| compound | space group | system | theory | remark | result |
|---|---|---|---|---|---|
| the gas-phase dissociative electron attachment e⁻ + Ti(MeCp)F3 → TiF3⁻ + MeCp | - | - | ωB97M-V//ωB97X-D3(BJ) | not checked against measurements | thermochemical threshold at 0 K 1.94 eV |
| vacuum-separated Hf<sub>0.5</sub>Zr<sub>0.5</sub>O<sub>2</sub> (001) slab containing 8 cation planes and constructed from the non-centrosymmetric orthorhombic structure (space group Pca2_1) | - | polar axis c, Hf and Zr in alternate planes, 1×2 cell, with 1 × (O²⁻ added on the positive face and O²⁻ taken off on the negative face) per 53 Å² cell | LDA on r2SCAN+rVV10 geometries | not checked against measurements | γ<sub>surf</sub> (mean of both faces) 2.1 J/m2; energy with respect to the bulk monoclinic (P21/c) phase 484.7 meV per cation; energy of the uncleaved crystal above the bulk monoclinic phase (space group P21/c) 43.9 meV per cation; vacuum level difference between the polar faces (positive minus negative) -0.43 eV |
| InGaZnO<sub>4</sub> in a low-density amorphous state at 5.53 g/cm³ | - | In atom (bonded to 6 O; 3.80 Å from the defect) at an O vacancy (charge 0; the missing O was bonded to 3 In; nearest metals In at 1.8 Å, In at 2.3 Å, In at 2.3 Å, Ga at 3.6 Å and Zn at 3.6 Å) | r²SCAN | not checked against measurements; a learned potential made the glass; with the core hole its sign may differ | In 1s BE shift (initial state only) vs. mean In BE of the defect-free film 0.04 eV; In 1s binding energy shift without final-state effects, relative to the same atom in the absence of the defect 0.01 eV |
| amorphous Zr2Al2O7 | - | reaction Al-O + H2O → Al-OH + H-O of one molecule with one Al-O bond, at one 2.08 Å bond picked as typical, with the attacked Al bonded to 5 O, and the leaving O to 2 Al and 2 Zr at angles of 91°, 94° and 109° to the bond, in the product | r2SCAN+rVV10 | a learned potential made the glass; other bonds change too | QTAIM charge of the attacked Al center 2.49 e; partial charge (Bader) on the leaving O -1.40 e; partial charge (Bader) on the molecule's O -1.47 e; Bader charge on the transferred H atom 0.60 e |
| reaction 2 Ni(PF3)4(g) + SiHCl3(g) + H2(g) → Ni2Si(s) + 8 PF3(g) + 3 HCl(g) | - | - | r2SCAN+rVV10//rev-vdW-DF2 | this method missed its lab check, putting depositions too far uphill | ΔE<sub>rxn</sub> (electronic) 6.04 eV; reaction Gibbs energy at 200 °C with all gaseous species at partial pressures of 1 bar 0.34 eV; reaction Gibbs energy at 300 °C with all gaseous species at partial pressures of 1 bar -0.73 eV; reaction Gibbs energy at 400 °C with all gaseous species at partial pressures of 1 bar -1.79 eV |
| isolated K⁰–Ca⁰ atom pair | - | lowest electronic state found, the interaction energy over the bare nuclei's repulsion | scalar-relativistic r2SCAN | not checked against measurements | screening function at r = 1.8 Å 0.00246; screening function at r = 2 Å 0.00158; screening function at r = 2.2 Å 0.00107; screening function at r = 2.4 Å 0.000765; screening function at r = 2.6 Å 0.000550; screening function at r = 2.8 Å 0.000389 |
| elemental silicon | Fd-3m | periodically ordered alloy containing 1 Ge_Si per 16 Si lattice sites, neutral Si15Ge cell of symmetry F-43m, in tension along [111], other stresses relaxed | r²SCAN | - | true tensile stress at 1% strain 1.89 GPa; true tensile stress at 2.5% strain 4.64 GPa; true tensile stress at 5% strain 8.92 GPa; true tensile stress at 7.5% strain 12.7 GPa; true tensile stress at 10% strain 16.0 GPa; true tensile stress at 12.5% strain 18.5 GPa |
| otherwise H-terminated Si(110) | - | reaction Si2H6(g) → Si2H5* + H* (dissociative adsorption; Si2H5 goes to the Ge atom and H to the Si atom) at two bonded surface atoms (bare Si and bare Ge), 1.25 nm² cell | r2SCAN+rVV10 | - | TS distance between the Si and Ge atoms that become bonded 2.88 Å; TS distance between the H and Si atoms that become bonded 1.57 Å; TS bond length of the Si–H bond that is cleaved 1.80 Å; lower bound on ν<sub>imag</sub> at the transition state 155 cm^-1 |
| gas-phase ion-pair formation e⁻ + Rh(MeCp) → Rh⁺ + MeCp⁻ + e⁻ | - | - | CCSD(T)//ωB97X-D3(BJ) | not checked against measurements; an atom's spin-orbit lowering may be too small | thermochemical threshold at 0 K 9.03 eV |
| gas-phase dissociative ionization e⁻ + RuCpEt(CO)2 → RuCp(CO)2 + C2H5⁺ + 2 e⁻ | - | - | ωB97M-V//ωB97X-D3(BJ) | not checked against measurements | thermochemical threshold at 0 K 10.20 eV |
| gaseous PhNHMe | - | name: N-methylaniline | PBE0-D3(BJ)//ωB97X-D3(BJ) | - | ionisation energy (vertical) 7.47 eV; adiabatic IE 7.22 eV |
| m-HfO<sub>2</sub> (P21/c) with Ce on 12.5% of cation sites, layered dopant ordering in contiguous cation planes normal to the polar-phase c axis | - | stress-free, Hf28Ce4O64 cell | HSE | - | average low-frequency dielectric constant at constant strain 18.8; ε<sub>min</sub>^S (static, smallest principal value) 16.1; intermediate principal component of the static permittivity tensor (clamped) 19.2; largest eigenvalue of the static dielectric tensor at fixed strain 21.0 |
| antimony-doped SiGe (F-43m) with a dopant concentration of 7.3×10²⁰ atoms/cm³ (3.12% of the silicon replaced) | - | ordered alloy, periodic array of neutral dopants, at the undoped r2SCAN lattice | r²SCAN | the same calculation in HSE06 missed its lab check | relative change in optical effective mass due to spin-orbit coupling for the undoped host with rigid bands at the same electron density 0.0 % |
| AlF on the Al/Rh-terminated (110) surface of RhAl | - | - | rev-vdW-DF2 | - | adsorption zero-point energy difference, adsorbed minus free state 0.05 eV; total net Bader charge summed over the adsorbate atoms 0.93 e; adsorption-induced work function shift Δφ for a surface area of 1.01 nm² per adsorbate 0.42 eV; upper end of the adsorbate's harmonic vibrational spectrum 829 cm^-1 |
| germanium | Fd-3m | in shear on (111) along [1-10], other stresses relaxed | RPBE | - | true (Cauchy) shear stress when sheared by 21% 5.56 GPa; true (Cauchy) shear stress when sheared by 24.5% 5.65 GPa; true (Cauchy) shear stress when sheared by 28% 5.53 GPa |
| the gas-phase dissociative ionization e⁻ + CuCp(C2Me2) → Cu(C2Me2)⁺ + Cp + 2 e⁻ | - | C2Me2: 2-butyne | ωB97M-V//ωB97X-D3(BJ) | not checked against measurements | thermochemical threshold at 0 K 9.13 eV |